Calculated properties

Task: estimate the HSE06 on r2SCAN+rVV10 geometries result for a 3-layer stack of InSe in AbbA BccB CbbC stacking (sites lettered from the bottom, anions in capitals) (remark: not checked against measurements).
Answer: site-averaged electrostatic potential difference φ_2 − φ_1 (layers indexed bottom to top) 12.1 mV and site-averaged electrostatic potential difference φ_3 − φ_2 (layers indexed bottom to top) -12.5 mV

Q: What does LDA give for a stack of α-In2Se3-type Ga2Se3 (fourfold side up), α-In2Se3-type Ga2Se3 (fourfold side up) and α-In2Se3-type Ga2Se3 (fourfold side down) (bottom to top) in AcBbA BaCcB CaAbC stacking (sites lettered from the bottom, anions in capitals) (remark: not checked against measurements; rough, as the gap is nearly or fully closed)?
A: The site-averaged electrostatic potential difference φ_2 − φ_1 (layers indexed bottom to top) is 872.3 mV and the site-averaged electrostatic potential difference φ_3 − φ_2 (layers indexed bottom to top) is -121.0 mV.

Task: estimate the optB86b-vdW result for a 5-layer stack of WSe2 in AbA CaC AbA BaB AbA stacking (sites lettered from the bottom, anions in capitals) (remark: not checked against measurements).
Answer: site-averaged electrostatic potential difference φ_2 − φ_1 (layers indexed bottom to top) 57.1 mV, site-averaged electrostatic potential difference φ_3 − φ_2 (layers indexed bottom to top) -48.6 mV, site-averaged electrostatic potential difference φ_4 − φ_3 (layers indexed bottom to top) -1.1 mV and site-averaged electrostatic potential difference φ_5 − φ_4 (layers indexed bottom to top) -8.8 mV

Q: What does rev-vdW-DF2 give for a 4-layer stack of BN in Ab Ca Ac Ca stacking (sites lettered from the bottom, anions in capitals) (remark: not checked against measurements)?
A: The site-averaged electrostatic potential difference φ_2 − φ_1 (layers indexed bottom to top) is -105.0 mV, the site-averaged electrostatic potential difference φ_3 − φ_2 (layers indexed bottom to top) is -2.3 mV and the site-averaged electrostatic potential difference φ_4 − φ_3 (layers indexed bottom to top) is -28.5 mV.